We ran GFN1-xTB (tight binding) on In5As2P2Sb (space group P1) and found that its G_H is 16.11 GPa, its VRH Young's modulus is 44.12 GPa, its highest phonon frequency at q = 0 for the cell used in the calculation is 332.3 cm^-1, its ΔH_mix relative to In5As4Sb (I-4) and In5P4Sb (I-4) is -13.63 meV atom⁻¹, its Poisson's ratio (Voigt–Reuss–Hill average) is 0.370 and its H_V (empirical estimate) is 2.432 GPa. We ran PET-OMat-S (machine-learned potential) on PtPdV6Si2Ge2 (space group Pm) and found that its G_H is 53.54 GPa, its VRH Young's modulus is 145.2 GPa, its highest phonon frequency at q = 0 for the cell used in the calculation is 373.1 cm^-1, its ΔH_mix relative to PtPdV6Si4 (Pm) and PtPdV6Ge4 (Pm) is -0.170 meV atom⁻¹, its Poisson's ratio (Voigt–Reuss–Hill average) is 0.356 and its polycrystalline P-wave velocity is 5.477 km s⁻¹. We ran EAM (force field) on Co4Ni3Pt2Cu (space group Cm) and found that its G_H is 62.93 GPa, its VRH Young's modulus is 170.5 GPa, its highest phonon frequency at q = 0 for the cell used in the calculation is 304.4 cm^-1, its ΔH_mix relative to Co4Ni5Cu (Cm) and Co4Pt5Cu (Cm) is -55.87 meV atom⁻¹, its Poisson's ratio (Voigt–Reuss–Hill average) is 0.354 and its polycrystalline P-wave velocity is 4.728 km s⁻¹. When Ti4Ru5Al (space group P4/mmm) is calculated with PET-MAD-S 1.6 (machine-learned potential), the G_H is 100.2 GPa, the VRH Young's modulus is 252.1 GPa, the elastic modulus C11 is 387.3 GPa, the elastic modulus C12 is 73.06 GPa, the elastic modulus C13 is 63.09 GPa and the elastic modulus C33 is 389.8 GPa. We ran PET-MAD-S 1.6 (machine-learned potential) on Ra2SrCd6As6 (space group P-31m) and found that its G_H is 22.89 GPa, its VRH Young's modulus is 59.16 GPa, its highest phonon frequency at q = 0 for the cell used in the calculation is 178.8 cm^-1, its ΔH_mix relative to RaCd2As2 (P-3m1) and SrCd2As2 (P-3m1) is 11.16 meV atom⁻¹, its Poisson's ratio (Voigt–Reuss–Hill average) is 0.292 and its polycrystalline P-wave velocity is 3.453 km s⁻¹. When PdSnSe2 (space group R-3m) is calculated with PET-OMat-S (machine-learned potential), the G_H is 25.02 GPa, the VRH Young's modulus is 66.56 GPa, the elastic modulus C11 is 101.3 GPa, the elastic modulus C12 is 53.91 GPa, the elastic modulus C13 is 51.95 GPa and the elastic modulus C33 is 76.44 GPa. We ran SevenNet-0+D3(BJ) (machine-learned potential) on Y4Zr3O12 (space group R-3) and found that its G_H is 73.75 GPa, its VRH Young's modulus is 186.6 GPa, its elastic modulus C11 is 314.9 GPa, its elastic modulus C12 is 149.5 GPa, its elastic modulus C13 is 92.12 GPa and its elastic modulus C33 is 110.4 GPa. We ran SevenNet-l3i5 (machine-learned potential) on NbTa8 (space group I4/mmm) and found that its G_H is 19.75 GPa, its VRH Young's modulus is 57.32 GPa, its elastic modulus C11 is 235.2 GPa, its elastic modulus C12 is 174.8 GPa, its elastic modulus C13 is 174.7 GPa and its elastic modulus C33 is 234.4 GPa. We ran PET-OMAD-S (machine-learned potential) on Ba4Mg4Ag4Al3Ga (space group R3m) and found that its G_H is 14.64 GPa, its VRH Young's modulus is 38.21 GPa, its elastic modulus C11 is 76.19 GPa, its elastic modulus C12 is 27.59 GPa, its elastic modulus C13 is 13.64 GPa and its elastic modulus C33 is 45.95 GPa. When Cu2GaBSe3S (space group Pm) is calculated with PET-MAD-S 1.6 (machine-learned potential), the G_H is 35.79 GPa, the VRH Young's modulus is 92.76 GPa, the highest phonon frequency at q = 0 for the cell used in the calculation is 703.5 cm^-1, the ΔH_mix relative to Cu2GaBSe4 (Ama2) and Cu2GaBS4 (Ama2) is 3.233 meV atom⁻¹, the Poisson's ratio (Voigt–Reuss–Hill average) is 0.296 and the polycrystalline P-wave velocity is 4.820 km s⁻¹. When Mg2TeS (space group Cmmm) is calculated with r²SCAN, the G_H is 13.26 GPa, the VRH Young's modulus is 36.05 GPa, the Poisson's ratio (Voigt–Reuss–Hill average) is 0.360 and the polycrystalline P-wave velocity is 4.490 km s⁻¹. When La2Ni4AsPN2 (space group Amm2) is calculated with MACE-MPA-0 (machine-learned potential), the G_H is 54.58 GPa, the VRH Young's modulus is 142.0 GPa, the highest phonon frequency at q = 0 for the cell used in the calculation is 434.4 cm^-1, the ΔH_mix relative to LaNi2AsN (Cmcm) and LaNi2PN (Cmcm) is 1.755 meV atom⁻¹, the Poisson's ratio (Voigt–Reuss–Hill average) is 0.301 and the polycrystalline P-wave velocity is 5.020 km s⁻¹. When MgScZrIr (space group F-43m) is calculated with SevenNet-l3i5+D3(BJ) (machine-learned potential), the G_H is 17.33 GPa, the VRH Young's modulus is 49.56 GPa, the elastic modulus C11 is 117.3 GPa, the elastic modulus C12 is 116.9 GPa, the elastic modulus C44 is 56.69 GPa and the Poisson's ratio (Voigt–Reuss–Hill average) is 0.429. When MnRu2RhGa2 (space group C2/m) is calculated with SevenNet-l3i5 (machine-learned potential) (remark: not the ground state), the G_H is 51.31 GPa, the VRH Young's modulus is 142.4 GPa, the highest phonon frequency at q = 0 for the cell used in the calculation is 225.8 cm^-1, the ΔH_mix relative to MnRh3Ga2 (Cmmm) and MnRu3Ga2 (Cmmm) is -7.508 meV atom⁻¹, the Poisson's ratio (Voigt–Reuss–Hill average) is 0.387 and the polycrystalline P-wave velocity is 5.280 km s⁻¹. We ran PET-OMat-S (machine-learned potential) on CsRb2Ag3P2 (space group R-3m) and found that its G_H is 6.24 GPa, its VRH Young's modulus is 16.81 GPa, its elastic modulus C11 is 24.97 GPa, its elastic modulus C12 is 9.95 GPa, its elastic modulus C13 is 16.23 GPa and its elastic modulus C33 is 39.51 GPa. When BaSr4Au2O8 (space group I4/mmm) is calculated with SevenNet-l3i5+D3(BJ) (machine-learned potential), the G_H is 33.09 GPa, the VRH Young's modulus is 88.09 GPa, the elastic modulus C11 is 141.8 GPa, the elastic modulus C12 is 105.2 GPa, the elastic modulus C13 is 33.07 GPa and the elastic modulus C33 is 161.4 GPa.